Calculations on mixed-valence perovskite CsAuI3 with r2SCAN+rVV10 yield a mean Bader charge on cesium atoms of 0.85 e, a mean Bader charge on gold atoms of 0.05 e and a mean Bader charge on iodine atoms of -0.30 e.
With DFT-r2SCAN, we obtain for CdZn2F6 in C2/m a mean Bader charge on cadmium atoms of 1.54 e, a mean Bader charge on zinc atoms of 1.52 e and a mean Bader charge on fluorine atoms of -0.76 e.
With DFT-r2SCAN, we obtain for Pd8Pt2Zn in C2/m a mean Bader charge on palladium atoms of -0.03 e, a mean Bader charge on platinum atoms of -0.18 e and a mean Bader charge on zinc atoms of 0.59 e.
Calculations on CaMn3P2 in C2/m with DFT-r2SCAN yield a mean Bader charge on calcium atoms of 1.43 e, a mean Bader charge on manganese atoms of 0.53 e and a mean Bader charge on phosphorus atoms of -1.51 e.
Calculations on PuAu2Si2 in I4/mmm with DFT-r2SCAN yield a mean Bader charge on plutonium atoms of 1.47 e, a mean Bader charge on gold atoms of -0.87 e and a mean Bader charge on silicon atoms of 0.14 e.
Calculations on Ca2PtAu3Ga4 in P-4m2 with DFT-r2SCAN yield a mean Bader charge on calcium atoms of 1.47 e, a mean Bader charge on platinum atoms of -1.02 e, a mean Bader charge on gold atoms of -1.16 e and a mean Bader charge on gallium atoms of 0.39 e.
With DFT-r2SCAN, we obtain for NaYSi2O6 in C2/c a mean Bader charge on sodium atoms of 0.90 e, a mean Bader charge on yttrium atoms of 2.33 e, a mean Bader charge on silicon atoms of 3.31 e and a mean Bader charge on oxygen atoms of -1.64 e.
Calculations on Cs2Th2Se5 in Cmce with r2SCAN+rVV10 yield a mean Bader charge on cesium atoms of 0.78 e, a mean Bader charge on thorium atoms of 2.22 e and a mean Bader charge on selenium atoms of -1.20 e.
Calculations on Ag4FeF8 in C2/m with r2SCAN+U yield a mean Bader charge on silver atoms of 0.92 e, a mean Bader charge on iron atoms of 2.11 e and a mean Bader charge on fluorine atoms of -0.72 e.
With r2SCAN+rVV10, we obtain for AcTeF in P6_3/mmc a mean Bader charge on actinium atoms of 2.14 e, a mean Bader charge on tellurium atoms of -1.27 e and a mean Bader charge on fluorine atoms of -0.87 e.
Calculations on In4Ga5Bi in Pmmn with DFT-r2SCAN yield a mean Bader charge on indium atoms of 0.19 e, a mean Bader charge on gallium atoms of -0.10 e and a mean Bader charge on bismuth atoms of -0.27 e.
Calculations on La5Y7 in C2/m with DFT-r2SCAN yield a mean Bader charge on lanthanum atoms of -0.12 e and a mean Bader charge on yttrium atoms of 0.14 e.
With DFT-r2SCAN, we obtain for CaPdGa3 in Cmcm a mean Bader charge on calcium atoms of 1.41 e, a mean Bader charge on palladium atoms of -0.96 e and a mean Bader charge on gallium atoms of -0.15 e.
With DFT-r2SCAN, we obtain for BaYPd2 in P4/mmm a mean Bader charge on barium atoms of 1.09 e, a mean Bader charge on yttrium atoms of 1.69 e and a mean Bader charge on palladium atoms of -1.39 e.
Calculations on Ba8SbP4 in C2/m with r2SCAN+rVV10 yield a mean Bader charge on barium atoms of 1.21 e, a mean Bader charge on antimony atoms of -2.04 e and a mean Bader charge on phosphorus atoms of -1.92 e.
Calculations on TiSnBi in Fddd with DFT-r2SCAN yield a mean Bader charge on titanium atoms of 1.01 e, a mean Bader charge on tin atoms of -0.50 e and a mean Bader charge on bismuth atoms of -0.51 e.